DFT results

Crystal	Case	Theory	Remark	Cell volume times rms matrix element of the dopant potential between valence states separated by 0.68 Å⁻¹ and lying 0.19 eV from the band edge [eV Å³]
CdTe (F-43m) with P on 6.25% of the Te sites (9.0×10²⁰ cm⁻³)	periodic array of neutral dopants, at the undoped r2SCAN+rVV10 lattice, no spin-orbit coupling	r2SCAN meta-GGA	not checked against measurements	60